Simulation summary

- monoclinic WMoS2Te2 in No. 10: rVV10 calculated band gap 0.19 eV
- rhombohedral Hf2NbMoC4 in No. 160: HSE06 hybrid DFT calculated band gap 0.00 eV